{"compound": "PtSeBr", "space_group": "C2/m", "method": "TPSSh", "calculated band gap [eV]": 1.9}
{"compound": "SnInW₆", "space_group": "Pm3̄, #200", "method": "HSE06", "calculated band gap [eV]": 0.0}
{"compound": "Pd₈Ge", "space_group": "I4/mmm, #139", "method": "LDA", "calculated band gap [eV]": 0.0}
{"compound": "Hf3Sb4", "space_group": "I4/mmm", "method": "r2SCAN", "calculated band gap [eV]": 0.0}
{"compound": "D022 Pd₃Ta", "space_group": "I4/mmm, #139", "system": "at 10 GPa", "method": "r2SCAN-L", "calculated band gap [eV]": 0.0}
{"compound": "W₅Ti₃", "space_group": "Im3̄m, #229", "method": "HSE06", "calculated band gap [eV]": 0.0}
{"compound": "Ni4AuAl3", "space_group": "P4/mmm", "method": "WC", "calculated band gap [eV]": 0.0}
{"compound": "CuAsSe", "space_group": "Pbcn, #60", "method": "PBEsol", "calculated band gap [eV]": 0.0}
{"compound": "CuSrO₆I", "space_group": "P312, #149", "method": "HSE06", "remark": "doubtful: the run may have ended in a false, metastable or unconverged electronic or spin state", "calculated band gap [eV]": 0.0}
{"compound": "Fe₉Co₂Rh", "space_group": "P4/mmm, #123", "method": "v2-sregTM", "calculated band gap [eV]": 0.0}
{"compound": "SnMgC₂N₄", "space_group": "R3̄m, #166", "method": "HSE06", "calculated band gap [eV]": 2.7}
{"compound": "In₃Fe₂", "space_group": "P3̄m1, #164", "method": "HSE06", "calculated band gap [eV]": 0.0}